According to r2SCAN, niobium at the hafnium position adjacent to a vacant oxygen site in monoclinic HfO2 (lowest-energy configuration for each charge state) (remark: the supercell may bias an open shell's anisotropy; not checked against measurements) has a strain derivative of the formation energy in charge state 0 under tensile biaxial strain in the (001) plane of 33 meV/% and a strain coefficient of the formation energy for uniaxial stress along [100], tension positive, charge state q = 0 of 10 meV/%.